compound	symmetry	case	functional	result
In₂NP	P3m1	under 1 GPa	r²SCAN	volume strain ε_V -1.095 %
CGe₃Pb₂Sn₂	Pmm2	-	DFT-LDA	near-Fermi-level density of states (DOS, window half-width ≈ 0.2 eV) 0.142 states/eV per atom; VRH shear modulus G 32.99 GPa; Hill Young's modulus E_H 83.97 GPa; Hill-averaged Poisson ratio 0.273; longitudinal sound speed in the polycrystalline material 3.784 km s⁻¹; transverse acoustic velocity v_T in polycrystalline form 2.116 km s⁻¹
Hf₂Se₄TaTe₂	P3m1	uniaxial strain ε = -1% along [1-100]	HSE06+D3(BJ)	near-Fermi-level density of states (DOS, window half-width ≈ 0.2 eV) 0.301 states/eV per atom; total energy per atom referenced to zero strain 0.705 meV atom⁻¹; σ_uniaxial (tensile > 0) -0.980 GPa
Al₃N₆Sc₂Y	P3m1	-	r²SCAN	formation energy per atom -1.64 eV per atom